We ran PBEsol on the (101) facet of In-Bi compound InBi in P4/nmm, no. 129 (t_film = 6.9 Å) (remark: doubtful) and found that its density of states within about 0.2 eV of the Fermi level is 0.181 states/eV per atom.
When the Fe-Rh-Au compound Fe₂RhAu in I4/mmm, no. 139 is calculated with AM05, the density of states within about 0.2 eV of the Fermi level is 0.691 states/eV per atom, the mean Fermi velocity is 4.024 10⁵ m/s, the spin polarisation near the Fermi level is -41.74 % and the largest spin moment on one atom is 2.834 μB.
When the Ti-Cu-Al compound Ti₃Cu₂Al₄ in C2/m, no. 12 is calculated with LDA, the density of states within about 0.2 eV of the Fermi level is 0.638 states/eV per atom.
When the (110) facet of Hf-Mn-Fe compound Hf₄MnFe₃ in P4/mmm, no. 123 (t_film = 8.8 Å) is calculated with PBEsol, the density of states within about 0.2 eV of the Fermi level is 0.914 states/eV per atom, the spin polarisation near the Fermi level is -48.26 % and the largest spin moment on one atom is 2.659 μB.
We ran r2SCAN on a (110) film of Ru-Rh-Ni-Al compound Ru₂Rh₂NiAl₅ (approximately 8 Å thick, with Ir on the outermost Ru sites) and found that its density of states within about 0.2 eV of the Fermi level is 0.387 states/eV per atom.
When a sheet of cobalt selenide (CoSe₂) in P3̄m1, no. 164 (3-layer slab) is calculated with rVV10, the density of states within about 0.2 eV of the Fermi level is 0.817 states/eV per atom.
We ran HSE06 on the (010) facet of Nb-Co-Ag compound Nb₂Co₃Ag in Ama2, no. 40 (t_film = 8.3 Å) and found that its density of states within about 0.2 eV of the Fermi level is 0.670 states/eV per atom.
We ran PBEsol on the (010) surface of WSi3C4 in Cm (4.6 Å film) and found that its density of states within about 0.2 eV of the Fermi level is 0.164 states/eV per atom.